{"formula": "Zn2SiSe4", "sg": "I-42d", "xc": "MS0", "remark": "doubtful: it includes the strain energy of another functional's geometry", "formation energy from the elements [eV per atom]": -0.45}
{"formula": "tetragonal PdPtSn₄", "sg": "P4/mmm", "xc": "PET-OMat-S (machine-learned potential)", "formation energy from the elements [eV per atom]": -0.41}
{"formula": "monoclinic AgAu₃Pd₄V₄", "sg": "C2", "xc": "PET-OMat-S (machine-learned potential)", "formation energy from the elements [eV per atom]": -0.12}
{"formula": "hexagonal Se₂Te₄Ti₃", "sg": "P6̄m2", "xc": "LDA", "remark": "doubtful: it includes the strain energy of another functional's geometry", "formation energy from the elements [eV per atom]": -0.70}
{"formula": "MgCu2SnTe4", "sg": "I-42m", "xc": "TM", "formation energy from the elements [eV per atom]": -0.23}
{"formula": "orthorhombic Ge₅Ni₄V₂", "sg": "Ibam", "xc": "PET-OMat-S (machine-learned potential)", "formation energy from the elements [eV per atom]": -0.20}
{"formula": "rhombohedral O₃Sc₂", "sg": "R3̄c", "xc": "LDA", "remark": "doubtful: it includes the strain energy of another functional's geometry", "formation energy from the elements [eV per atom]": -4.03, "experiment": "O3Sc2 (cubic, Ia-3): formation enthalpy -1909 kJ/mol"}
{"formula": "ζ-C₃V₄", "xc": "OFR2", "formation energy from the elements [eV per atom]": -0.63}